Computed values

With HSE06, we obtain for an Se atom replacing the N of an N dangling bond backed by two Si, near the Si₃N₄ interface on polar Al₀.₂₅Ga₀.₇₅N faces (Al₀.₂₅Ga₀.₇₅N(0001̄)/a-Si₃N₄, N face, interface 2, distance 1.8 Å into a-Si₃N₄) (remark: one site in one model) a net spin moment (charge state +1) of 1 μB, a length of the Se atom's shortest bond, to Si (charge state +1) of 2.271 Å, an intrinsic atomic orbital (IAO) charge of the Se atom (charge state +1) of -0.22 e and a largest Hirshfeld spin of one atom, on N (charge state +1) of 0.64 μB.
With HSE06, we obtain for a germanium vacancy close to the Ge(001)/Al₂O₃ interface (4-fold Ge-coordinated site in Ge, 3.3 Å away from interface 1, where the upper Ge(001) face meets Al₂O₃) (remark: one site in one model) a net spin moment (charge state -2) of 0.00 μB and a shortest distance across the vacancy, Ge-Ge (charge state -2) of 3.11 Å.
Calculations on an N-vacancy–2H complex near the interface of a Si₃N₄ overlayer on the polar GaN faces (GaN(0001)/a-Si₃N₄, Ga face, interface 1, distance 5.1 Å into a-Si₃N₄) with HSE06 (remark: one site in one model; the passivant doesn't stay bonded at the defect) yield a net spin moment (charge state +2) of 1 μB and a largest Hirshfeld spin of one atom, on Si (charge state +2) of 0.53 μB.
Calculations on Y_W–H_ad complex in free-standing monolayer 2H-WS₂ with HSE06 (remark: the same atoms are lower as another defect; the spin is unsure; such sites, shapes and spins missed their lab check) yield a net spin moment (charge +1) of 1 μB.
Calculations on Si on Hf's site near the interface of monoclinic HfO2(001) on amorphous SiO2 (interface 1, 1.3 Å deep in monoclinic HfO₂, 7 bonds to O) with HSE06 (remark: one site in one model) yield a net spin moment (charge state +2) of 0.00 μB, a length of the Si atom's shortest bond, to O (charge state +2) of 1.692 Å and an intrinsic atomic orbital (IAO) charge of the Si atom (charge state +2) of 1.68 e.
Calculations on a Ge dangling bond (backed by three Ge) with added OH near the interface of HfO2 on Ge(001) (0.6 Å into the Ge from interface 2, the lower (001) face of Ge against HfO2) with HSE06 (remark: one site in one model; the passivant doesn't stay bonded at the defect; the defect moves or rebonds away from this site) yield a net spin moment (charge state -2) of 0.00 μB.
With HSE06, we obtain for O interstitial near SiO₂ on polar-face 4H-SiC (d = 0.3 Å into 4H-SiC, interface 1, 4H-SiC (0001) (Si face)/SiO₂, q = 0: bonded to 1 C + 1 Si, q = -2: bonded to 2 Si) (remark: one site in one model; its rebonding leaves an atom further out short of a bond) a net spin moment (charge state -1) of 1 μB, a length of the O atom's shortest bond, to Si (charge state -1) of 1.657 Å, an intrinsic atomic orbital (IAO) charge of the O atom (charge state -1) of -0.90 e and a largest Hirshfeld spin of one atom, on C (charge state -1) of 0.54 μB.
With HSE06-D3(BJ) on r2SCAN+rVV10 geometries, we obtain for one O2 molecule on free-standing graphene with a six-atom hole (one ring) (in its physisorption well) (remark: the molecule can also react with the sheet) a net spin moment of 2 μB, a size of the largest atomic moment that opposes the main one (in its PAW sphere) of 0.58 μB and a size of the largest atomic moment (in its PAW sphere) of 0.86 μB.
Calculations on an O vacancy with added NH near the a-Al₂O₃/a-InGaZnO₄ interface (within non-crystalline InGaZnO₄, 1.5 Å from interface no. 1) with HSE06 (remark: one site in one model; the passivant doesn't stay bonded at the defect) yield a net spin moment (charge state +5) of 1 μB and a largest Hirshfeld spin of one atom, on N (charge state +5) of 0.55 μB.
Calculations on a missing oxygen atom with 2 added fluorine atoms near the Si(001)/Al₂O₃ interface (0.2 Å into the amorphous Al₂O₃ from interface 1, the upper (001) face of silicon against Al₂O₃) with HSE06 (remark: one site in one model) yield a net spin moment (charge state 0) of 0.00 μB.
Calculations on a Si vacancy with added 3 H near the interface of amorphous SiO2 on amorphous InGaZnO4 (1.8 Å into the amorphous SiO2 from interface 1) with HSE06 (remark: one site in one model) yield a net spin moment (charge state 0) of 1 μB and a largest Hirshfeld spin of one atom, on O (charge state 0) of 0.92 μB.
Calculations on one H atom on free-standing pristine monolayer 1H-MoS2 (at the transition state for passing through) with HSE06-D3(BJ) on r2SCAN+rVV10 geometries yield a net spin moment of 1 μB and a calculated gap between the filled and empty levels at Γ (in a periodic sheet of 81 atoms) of 0.66 eV.
With HSE06, we obtain for a Sb_2O≡Ga• centre near the interface of Al₂O₃ on Ga-terminated GaSb(001) (0.0 Å into the GaSb from interface 1, its upper cation-terminated (001) face against Al₂O₃) (remark: one site in one model) a net spin moment (charge state 0) of 1 μB, a length of the Ga atom's shortest bond, to O (charge state 0) of 1.877 Å, an intrinsic atomic orbital (IAO) charge of the Ga atom (charge state 0) of 0.29 e and a largest Hirshfeld spin of one atom, on Ga (charge state 0) of 0.38 μB.
With HSE06, we obtain for an O vacancy with added 2 H near the interface of Al2O3 on GaN(0001) (4.8 Å into the amorphous Al2O3 from interface 1, the Ga face, (0001), of GaN against Al2O3) (remark: one site in one model) a net spin moment (charge state +2) of 0.00 μB.
With r2SCAN+rVV10, we obtain for one H₂ molecule on free-standing monolayer 1H-MoSe₂ with a single Se site vacant in the top layer (dissociative adsorption, chemisorbed) (remark: one such state, which may not be the lowest) a net spin moment of 2 μB.
Calculations on Zr-on-Si substitution near the interface between an orthorhombic Hf₀.₅Zr₀.₅O₂(100) overlayer and amorphous SiO₂ (4-coordinated site (all O) in amorphous SiO₂, 1.1 Å away from interface 1) with HSE06 (remark: one site in one model) yield a net spin moment (charge state -1) of 1 μB, a length of the Zr atom's shortest bond, to O (charge state -1) of 1.861 Å, an intrinsic atomic orbital (IAO) charge of the Zr atom (charge state -1) of 1.21 e and a largest Hirshfeld spin of one atom, on Zr (charge state -1) of 0.78 μB.
With HSE06, we obtain for a substitutional Sb at the Si of a dangling bond backed by two N and one O, close to the interface between a Si₂N₂O overlayer and Si(001) (within non-crystalline Si₂N₂O, 3.4 Å from interface no. 2) (remark: one site in one model) a net spin moment (charge state 0) of 0.00 μB, a length of the Sb atom's shortest bond, to O (charge state 0) of 2.014 Å and an intrinsic atomic orbital (IAO) charge of the Sb atom (charge state 0) of 1.39 e.
Calculations on a nitrogen dangling bond with three Ga neighbours plus an added F atom, near the interface of SiO₂ grown on the polar faces of Al₀.₂₅Ga₀.₇₅N (N-face Al₀.₂₅Ga₀.₇₅N(0001̄)/SiO₂, interface no. 2, 1.1 Å on the Al₀.₂₅Ga₀.₇₅N side) with HSE06 (remark: one site in one model) yield a net spin moment (charge state 0) of 0.00 μB, a length of the F atom's shortest bond, to N (charge state 0) of 1.449 Å and an intrinsic atomic orbital (IAO) charge of the F atom (charge state 0) of -0.19 e.
With HSE06, we obtain for a Ga vacancy near the HfO₂/GaN(0001) interface (6.1 Å inside GaN from its Ga-polar (0001) interface with HfO₂ (interface 1), bonded to 4 N) (remark: one site in one model; a broken-symmetry spin state) a net spin moment (charge state +1) of 0.00 μB, a shortest distance across the vacancy, N-N (charge state +1) of 3.47 Å and a largest Hirshfeld spin of one atom, on N (charge state +1) of -0.76 μB.
Calculations on one F atom on free-standing graphene with a four-atom hole (one C and its three neighbours) whose 6 rim atoms each carry one H (at the transition state for permeation) with r2SCAN+rVV10 yield a net spin moment of 1 μB.
Calculations on an extra Co atom in amorphous SiOₓ with x = 1.75 (charge +1, mean over cells) with r2SCAN (remark: the glass is a bond-switching model) yield a net spin moment (at the transition state of migration) of 2 μB, a distance from Co to its nearest atom (at the transition state of migration) of 2.00 Å and a strain energy of the glass (at the transition state of migration) of 0.64 eV.
Calculations on a V_As+2H defect near the interface of Al₂O₃ on GaAs(001) with an As-terminated surface (0.7 Å below the upper Al₂O₃/As-terminated GaAs(001) interface (interface 1), in the GaAs) with HSE06 (remark: one site in one model) yield a net spin moment (charge state 0) of 1 μB and a largest Hirshfeld spin of one atom, on Ga (charge state 0) of 0.42 μB.
Calculations on V_Si near the interface of Hf₀.₅Zr₀.₅O₂/SiO₂ on Si(001) (4-fold Si-coordinated site in Si, 7.2 Å away from interface 1, where the upper Si(001) face meets SiO₂) with HSE06 (remark: one site in one model) yield a net spin moment (charge state -2) of 0.00 μB and a shortest distance across the vacancy, Si-Si (charge state -2) of 2.61 Å.
Calculations on CH2 on N's site in free-standing monolayer h-BN with HSE06 (remark: the same atoms are lower as another defect; such sites, shapes and spins missed their lab check) yield a net spin moment (charge +1) of 0.0 μB, a net spin moment (charge 0) of 1 μB and a net spin moment (charge -1) of 0.0 μB.
With HSE06, we obtain for a Ge dangling bond (backed by three Ge) with added F near the interface of GeO2 on Ge(001) (model 2) (2.3 Å into the Ge from interface 1) (remark: one site in one model) a net spin moment (charge state 0) of 0.00 μB, a length of the F atom's shortest bond, to Ge (charge state 0) of 1.770 Å and an intrinsic atomic orbital (IAO) charge of the F atom (charge state 0) of -0.53 e.
Calculations on an O vacancy with 2 N in place of 2 O beside it near the interface of amorphous HfO2 on monolayer WS2 (within non-crystalline HfO₂, 1.1 Å from interface no. 1) with HSE06+D3(BJ) (remark: one site in one model; involves a charge at which two N have bonded as N2 or its anion; the defect moves or rebonds away from this site) yield a net spin moment (charge state +4) of 0.00 μB.
Calculations on Ga_Si near the interface of the SiO₂-capped polar faces of GaN (a-SiO₂/GaN(0001) Ga-face, interface 1, 3.5 Å into the a-SiO₂, site bonded to 4 O) with HSE06 (remark: one site in one model) yield a net spin moment (charge state 0) of 1 μB, a length of the Ga atom's shortest bond, to O (charge state 0) of 1.776 Å, an intrinsic atomic orbital (IAO) charge of the Ga atom (charge state 0) of 1.23 e and a largest Hirshfeld spin of one atom, on O (charge state 0) of 0.73 μB.
Calculations on In on Al's site near the interface of Al2O3 on As-terminated In0.5Ga0.5As(001) (0.4 Å inside the amorphous Al₂O₃ layer from interface 1, the top As-terminated (001) In₀.₅Ga₀.₅As face, 4 O neighbours bonded) with HSE06 (remark: one site in one model) yield a net spin moment (charge state -2) of 0.00 μB, a length of the In atom's shortest bond, to O (charge state -2) of 2.187 Å and an intrinsic atomic orbital (IAO) charge of the In atom (charge state -2) of 0.48 e.
Calculations on O on N's site near the interface of SiO2 on Si3N4 (2.4 Å into the amorphous Si3N4 from interface 2, at a site bonded to 3 Si) with HSE06 (remark: one site in one model) yield a net spin moment (charge state +1) of 0.00 μB, a length of the O atom's shortest bond, to Si (charge state +1) of 1.738 Å and an intrinsic atomic orbital (IAO) charge of the O atom (charge state +1) of -0.82 e.
With HSE06, we obtain for an As vacancy near the pseudomorphic Al₀.₂₅Ga₀.₇₅As/GaAs(001) interface (2.1 Å from interface 1 on the Al₀.₂₅Ga₀.₇₅As side, at a site with 1 Al and 3 Ga nearest neighbours) (remark: one site in one model) a net spin moment (charge state +2) of 1 μB, a shortest distance across the vacancy, Al-Ga (charge state +2) of 4.26 Å and a largest Hirshfeld spin of one atom, on Al (charge state +2) of 0.30 μB.
Calculations on W on Ga's site with added H near the interface of amorphous Al2O3 on β-Ga2O3(-201) (2.3 Å deep, β-Ga₂O₃ side of interface 1) with HSE06 (remark: one site in one model; the passivant doesn't stay bonded at the defect; its depth differs with its charge) yield a net spin moment (charge state +1) of 3 μB and a largest Hirshfeld spin of one atom, on W (charge state +1) of 2.33 μB.
With HSE06, we obtain for vacant Ga site near the interface of pseudomorphic Al₀.₅Ga₀.₅N on GaN(0001) (4.2 Å into the GaN from interface 2 (N-face (0001̄) GaN against Al₀.₅Ga₀.₅N), site bonded to 4 N) (remark: one site in one model) a net spin moment (charge state -1) of 2 μB, a shortest distance across the vacancy, N-N (charge state -1) of 3.42 Å and a largest Hirshfeld spin of one atom, on N (charge state -1) of 0.74 μB.